Calculated properties

crystal & symmetry & system & functional & remark & result & lab value \\
\hline
Ga$_4$As$_3$N & P$\bar{4}$3m, cubic & - & optB86b-vdW & doubtful & density of states within about 0.2 eV of the Fermi energy 0.093 states/eV per atom & - \\
HfVC & P3m1, trigonal & - & DFT (r2SCAN) & - & density of states within about 0.2 eV of the Fermi energy 0.573 states/eV per atom; mean Fermi speed 2.676 10⁵ m/s; spin polarisation near the Fermi level -28.47 %; largest single-site spin moment (m$_{max}$) 0.534 Bohr magnetons & - \\
C54 TiSi$_2$ & - & (001) biaxial strain, ε = +2% & BLYP & - & density of states within about 0.2 eV of the Fermi energy 0.355 states/eV per atom & - \\
CuGeO$_2$ & P4/nmm, tetragonal & - & DFT (r2SCAN) & - & density of states within about 0.2 eV of the Fermi energy 0.257 states/eV per atom & - \\
Ru$_5$Ni & P$\bar{6}$m2, hexagonal & - & WC & - & density of states within about 0.2 eV of the Fermi energy 0.945 states/eV per atom & - \\
Sr$_2$FeO$_2$Br$_2$ & I4/mmm, tetragonal & - & PBE+D3(BJ) & - & density of states within about 0.2 eV of the Fermi energy 0.267 states/eV per atom; spin polarisation near the Fermi level -72.50 %; largest single-site spin moment (m$_{max}$) 3.171 Bohr magnetons & - \\
Mo$_2$P$_3$F$_3$ & Cmmm, orthorhombic & - & r2SCAN+SOC & - & density of states within about 0.2 eV of the Fermi energy 0.391 states/eV per atom & - \\
Ag$_2$Cu$_3$Se$_4$ & P$\bar{4}$3m, cubic & - & DFT (LDA) & doubtful & density of states within about 0.2 eV of the Fermi energy 0.728 states/eV per atom & - \\
ZrSi3C2Ge2 & P3m1 & at 4 GPa & DFT-PBE & - & density of states within about 0.2 eV of the Fermi energy 0.293 states/eV per atom & - \\
SnMoO$_4$F$_2$ & Pmmm, orthorhombic & - & WC & - & density of states within about 0.2 eV of the Fermi energy 0.236 states/eV per atom & - \\
AgCuAl$_3$ & Cm, monoclinic & +1.6% axial strain in the [100] direction & DFT (r2SCAN) & - & density of states within about 0.2 eV of the Fermi energy 0.307 states/eV per atom; E(ε) − E(0) 1.265 meV/atom; σ (uniaxial, tension positive) 1.211 GPa & - \\
PbSiSb$_2$ & P3m1, trigonal & - & DFT-PBE & - & density of states within about 0.2 eV of the Fermi energy 0.240 states/eV per atom; mean Fermi speed 7.980 10⁵ m/s & - \\
CdSiAs$_2$ & P3m1, trigonal & P = 1 GPa & PBE+D3(BJ) & - & density of states within about 0.2 eV of the Fermi energy 0.369 states/eV per atom; mean Fermi speed 4.007 10⁵ m/s & - \\
Ta$_2$NbMoC$_2$ & P3m1, trigonal & - & DFT (LDA) & - & density of states within about 0.2 eV of the Fermi energy 0.350 states/eV per atom & - \\
TiFe3Co2 & Cmmm & -2% biaxial strain in the (010) plane & DFT-PBE & doubtful & density of states within about 0.2 eV of the Fermi energy 0.762 states/eV per atom; spin polarisation near the Fermi level -44.55 %; largest single-site spin moment (m$_{max}$) 2.407 Bohr magnetons; E(ε) − E(0) 10.46 meV/atom; mean in-plane stress (negative in compression) -6.964 GPa & - \\
YP & Fm$\bar{3}$m, cubic & - & DFT-PBEsol & - & density of states within about 0.2 eV of the Fermi energy 0.116 states/eV per atom; G$_{Hill}$ 61.76 GPa; aggregate Young's modulus Y (VRH) 151.3 GPa; elastic stiffness constant C$_{11}$ 220.6 GPa; elastic stiffness constant C$_{12}$ 27.32 GPa; elastic stiffness constant C$_{44}$ 45.40 GPa & - \\
Au$_2$AgSn & P$\bar{6}$m2, hexagonal & (0001) biaxial strain, ε = +1.6% & DFT (r2SCAN) & - & density of states within about 0.2 eV of the Fermi energy 0.489 states/eV per atom; mean Fermi speed 7.846 10⁵ m/s; E(ε) − E(0) 2.964 meV/atom; mean in-plane stress (negative in compression) 1.122 GPa & - \\
TaNbN2 & P-6m2 & +3.6% uniaxial strain along [1-100] & WC & - & density of states within about 0.2 eV of the Fermi energy 0.079 states/eV per atom; E(ε) − E(0) 23.06 meV/atom; σ (uniaxial, tension positive) 18.86 GPa & - \\
γ′-Pt$_3$Al & - & +1.5% axial strain in the [110] direction & SCAN & - & density of states within about 0.2 eV of the Fermi energy 0.539 states/eV per atom; mean Fermi speed 3.987 10⁵ m/s & - \\
Pt$_2$PdNiSi$_4$ & Pm, monoclinic & under biaxial strain of +2% in the (100) plane, other dimensions fixed & DFT-PBEsol & - & density of states within about 0.2 eV of the Fermi energy 0.305 states/eV per atom; E(ε) − E(0) 13.95 meV/atom; mean in-plane stress (negative in compression) 7.437 GPa & - \\
TaZrTe$_4$ & P2/m, monoclinic & lattice parameters set to TaPtTe$_4$ values & PBE+D3(BJ) & - & density of states within about 0.2 eV of the Fermi energy 0.628 states/eV per atom & - \\
PtBi2 & P31m & - & rSCAN & - & density of states within about 0.2 eV of the Fermi energy 0.395 states/eV per atom & - \\
Sn$_5$GePb$_4$ & Imm2, orthorhombic & - & DFT (LDA) & - & density of states within about 0.2 eV of the Fermi energy 0.157 states/eV per atom & - \\
L10 PtZn & P4/mmm & at 9 GPa & MS2 & - & density of states within about 0.2 eV of the Fermi energy 0.212 states/eV per atom; mean Fermi speed 11.80 10⁵ m/s & - \\
GaAlNAs & P3m1 & +2.4% uniaxial strain along [11-20] & PW91 & - & density of states within about 0.2 eV of the Fermi energy 0.089 states/eV per atom & - \\
AuIn & Cmmm, orthorhombic & P = 6 GPa & PBE+D3(BJ) & - & density of states within about 0.2 eV of the Fermi energy 0.259 states/eV per atom & - \\
SnReSe$_4$ & P$\bar{6}$m2, hexagonal & - & DFT (r2SCAN) & - & density of states within about 0.2 eV of the Fermi energy 0.440 states/eV per atom & - \\
TaNbW$_2$ & Pmmm, orthorhombic & - & DFT (r2SCAN) & - & density of states within about 0.2 eV of the Fermi energy 0.743 states/eV per atom; mean Fermi speed 6.246 10⁵ m/s & - \\
AgCu$_2$Sb & R$\bar{3}$m, rhombohedral & P = 4.5 GPa & DFT-PBEsol & - & density of states within about 0.2 eV of the Fermi energy 0.324 states/eV per atom & - \\
Mo & Im-3m & - & DFT (r2SCAN) & - & density of states within about 0.2 eV of the Fermi energy 0.567 states/eV per atom; mean Fermi speed 8.303 10⁵ m/s; G$_{Hill}$ 127.8 GPa; aggregate Young's modulus Y (VRH) 331.8 GPa; elastic stiffness constant C$_{11}$ 494.2 GPa; elastic stiffness constant C$_{12}$ 162.5 GPa & shear modulus 126 GPa (bcc), Young's modulus 330 GPa (bcc), C11 459 GPa (single crystal, 298 K), C12 168 GPa (single crystal, 298 K) \\
PtPd2NiSi4 & Pm & - & TPSS & - & density of states within about 0.2 eV of the Fermi energy 0.279 states/eV per atom & - \\
NbPtSiP & P4/nmm, tetragonal & - & optB88-vdW & - & density of states within about 0.2 eV of the Fermi energy 0.379 states/eV per atom & - \\